{"formula": "triclinic IrZn4C3", "sg": "#2", "xc": "r²SCAN", "density [g/cm³]": 8.10, "energy above competing phases [meV/atom]": 68, "cohesive energy [eV/atom]": 4.57, "states at Fermi level [per eV per atom]": 0.15}
{"formula": "ZrCo3Ge3", "sg": "C2/m", "xc": "r²SCAN", "formation energy [eV/atom]": -0.28}
{"formula": "trigonal Mo3N4", "sg": "#150", "xc": "r²SCAN", "remark": "the magnetic order is undecided", "net magnetic moment [μB/atom]": 0.06}
{"formula": "orthorhombic Mn5PtAs2", "sg": "#38", "xc": "r2SCAN+rVV10", "formation energy [eV/atom]": -0.43}
{"formula": "monoclinic YAu3O3", "sg": "#11", "xc": "r²SCAN", "remark": "the magnetic order is undecided", "largest atomic moment [μB]": 0.17, "magnetisation [T]": 0.00, "size of the spin polarisation at Fermi level [%]": 0.00, "lead of parallel spins over the best other order [meV per magnetic atom]": -2}
{"formula": "monoclinic YAl3O6", "sg": "#15", "xc": "r²SCAN", "density [g/cm³]": 4.14, "energy above competing phases [meV/atom]": 42, "cohesive energy [eV/atom]": 6.64}
{"formula": "cubic CoCu7", "sg": "#225", "case": "(110)-oriented surface", "xc": "r²SCAN", "surface energy [J/m2]": 1.96}
{"formula": "rhombohedral Cu3TaSe3S", "sg": "#160", "xc": "r²SCAN", "shear modulus [GPa]": 25, "Young's modulus [GPa]": 62}
{"formula": "cubic CrRuAl3", "sg": "#221", "xc": "r²SCAN", "formation energy [eV/atom]": -0.36}
{"formula": "monoclinic MgIrAs2Se6", "sg": "#4", "xc": "r2SCAN+rVV10", "calculated least direct gap [eV]": 1.02}
{"formula": "BaAg2Te2O8", "sg": "C2", "xc": "r²SCAN", "calculated band gap [eV]": 1.53}
{"formula": "tetragonal AgMn2AlTe4", "sg": "#121", "case": "(102)-oriented surface", "xc": "r2SCAN+rVV10", "ionization energy [eV]": 5.62}
{"formula": "HfSi6", "sg": "Cmcm", "xc": "r²SCAN", "density [g/cm³]": 4.36, "energy above competing phases [meV/atom]": 43, "cohesive energy [eV/atom]": 5.11, "states at Fermi level [per eV per atom]": 0.09}
{"formula": "tetragonal ordered InAs0.2P0.8", "sg": "#82", "xc": "r2SCAN+rVV10", "net magnetic moment [μB/atom]": 0.00}
{"formula": "tetragonal ordered PbZr0.5Ti0.5O3", "sg": "#99", "case": "(101)-oriented surface", "xc": "r²SCAN", "surface energy [J/m2]": 0.99}
{"formula": "CaF2-type NiSi2", "case": "(110)-oriented surface, spin-unpolarized", "xc": "r²SCAN", "surface energy [J/m2]": 1.22}